DFT results

Within r²SCAN, trigonal Cd6Sr2BaN6 in P-31m is found to have a formation energy referenced to the P-3m1 phases of SrCd2N2 and BaCd2N2 of 9.059 meV/atom.